{"formula": "O5 Pt1 Se2", "sg": "C2/c", "xc": "r²SCAN+rVV10", "average self-force constant of Pt [N/m]": 379, "average self-force constant of Se [N/m]": 487, "average self-force constant of O [N/m]": 242}
{"formula": "Cu2 O3 Sr1", "sg": "Cmmm", "xc": "r2SCAN", "average self-force constant of Sr [N/m]": 113, "average self-force constant of Cu [N/m]": 239, "average self-force constant of O [N/m]": 160}
{"formula": "As1 In3 S3", "sg": "Cm", "xc": "r²SCAN+rVV10", "average self-force constant of In [N/m]": 153, "average self-force constant of As [N/m]": 172, "average self-force constant of S [N/m]": 119}
{"formula": "α-BiBr", "sg": "C2/m", "xc": "r²SCAN+rVV10", "average self-force constant of Bi [N/m]": 96, "average self-force constant of Br [N/m]": 47}
{"formula": "Ca1 S4 Tm2", "sg": "Pnma", "xc": "r2SCAN", "average self-force constant of Ca [N/m]": 72, "average self-force constant of Tm [N/m]": 143, "average self-force constant of S [N/m]": 111}
{"formula": "S1 Se3 Zr2", "sg": "Pmn2₁", "xc": "r²SCAN+rVV10", "average self-force constant of Zr [N/m]": 153, "average self-force constant of Se [N/m]": 114, "average self-force constant of S [N/m]": 121}
{"formula": "iron(III) arsenate", "sg": "Imma", "xc": "r²SCAN+U", "average self-force constant of Fe [N/m]": 242, "average self-force constant of As [N/m]": 748, "average self-force constant of O [N/m]": 267}
{"formula": "Bi1 Fe1 O6 Pt1", "sg": "P3̄1c", "xc": "r²SCAN+U", "average self-force constant of Bi [N/m]": 260, "average self-force constant of Fe [N/m]": 237, "average self-force constant of Pt [N/m]": 667, "average self-force constant of O [N/m]": 191}
{"formula": "Co2 N1 Nb4", "sg": "Fd3̄m", "xc": "r2SCAN", "average self-force constant of Nb [N/m]": 216, "average self-force constant of Co [N/m]": 114, "average self-force constant of N [N/m]": 230}
{"formula": "triclinic NaTiSi₂O₆", "xc": "r²SCAN+U", "average self-force constant of Na [N/m]": 56, "average self-force constant of Ti [N/m]": 300, "average self-force constant of Si [N/m]": 728, "average self-force constant of O [N/m]": 326}
{"formula": "Cd1 Cu2 Ge1 Se2 Te2", "sg": "Fmm2", "xc": "r²SCAN+rVV10", "average self-force constant of Cu [N/m]": 67, "average self-force constant of Cd [N/m]": 78, "average self-force constant of Ge [N/m]": 168, "average self-force constant of Te [N/m]": 134, "average self-force constant of Se [N/m]": 121}
{"formula": "Bi2 Pd1 Ru1 Zr2", "sg": "I4̄2d", "xc": "r2SCAN", "average self-force constant of Zr [N/m]": 150, "average self-force constant of Ru [N/m]": 182, "average self-force constant of Pd [N/m]": 140, "average self-force constant of Bi [N/m]": 164}
{"formula": "Al2 Cd1 S3 Se1", "sg": "P1", "xc": "r2SCAN", "average self-force constant of Cd [N/m]": 92, "average self-force constant of Al [N/m]": 200, "average self-force constant of Se [N/m]": 141, "average self-force constant of S [N/m]": 151}
{"formula": "C1 Hf2 N1", "sg": "R3̄m", "xc": "r2SCAN", "average self-force constant of Hf [N/m]": 258, "average self-force constant of C [N/m]": 255, "average self-force constant of N [N/m]": 186}
{"formula": "O3 Sn1 Zr1", "sg": "R3̄", "xc": "r²SCAN+rVV10", "average self-force constant of Zr [N/m]": 357, "average self-force constant of Sn [N/m]": 159, "average self-force constant of O [N/m]": 175}
{"formula": "Ga1 La3 Ni1 S7", "sg": "P6₃", "xc": "r2SCAN", "average self-force constant of La [N/m]": 115, "average self-force constant of Ni [N/m]": 76, "average self-force constant of Ga [N/m]": 192, "average self-force constant of S [N/m]": 109}
{"formula": "Bi2 Se6 Sr3", "sg": "R3̄m", "xc": "r²SCAN+rVV10", "average self-force constant of Sr [N/m]": 83, "average self-force constant of Bi [N/m]": 80, "average self-force constant of Se [N/m]": 74}
{"formula": "Mg1 Sb1", "sg": "Pbca", "xc": "r²SCAN+rVV10", "average self-force constant of Mg [N/m]": 64, "average self-force constant of Sb [N/m]": 104}
{"formula": "Ga2TiO5", "sg": "C2/c", "xc": "r2SCAN", "average self-force constant of Ga [N/m]": 268, "average self-force constant of Ti [N/m]": 311, "average self-force constant of O [N/m]": 229}
{"formula": "Cu3 Mg2 O6 Sb1", "sg": "R3̄c", "xc": "r2SCAN", "average self-force constant of Cu [N/m]": 171, "average self-force constant of Mg [N/m]": 173, "average self-force constant of Sb [N/m]": 587, "average self-force constant of O [N/m]": 247}
{"formula": "dilithium peroxide", "sg": "P6̄2m", "xc": "r2SCAN", "average self-force constant of Li [N/m]": 73, "average self-force constant of O [N/m]": 197}
{"formula": "Ca1 F6 Ru1", "sg": "P312", "xc": "r2SCAN", "average self-force constant of Ca [N/m]": 134, "average self-force constant of Ru [N/m]": 720, "average self-force constant of F [N/m]": 130}
{"formula": "magnesium fluoroborate", "sg": "C2/m", "xc": "r²SCAN+rVV10", "average self-force constant of Mg [N/m]": 174, "average self-force constant of B [N/m]": 602, "average self-force constant of F [N/m]": 238}
{"formula": "sodium yttrium bromide", "sg": "P2₁/c", "xc": "r²SCAN+rVV10", "average self-force constant of Na [N/m]": 25, "average self-force constant of Y [N/m]": 144, "average self-force constant of Br [N/m]": 51}